Calculated properties

ordered In0.5Al0.5As0.5P0.5 (space group No. 25)
functional: SevenNet-0 (machine-learned potential)
volume: 25 Å³/atom

ordered In0.5Ga0.5S0.5Se0.5, two-dimensional structure, bilayer, 180° twist, Se on top of Ga
functional: HSE06@PBE
remark: doubtful
electron affinity: 4.4 eV

MoVS4 (space group No. 187)
functional: LDA
calculated band gap: 0.0 eV

alpha-Zr
functional: r2SCAN
density of states within about 0.4 eV of the Fermi level: 0.953 states/eV per atom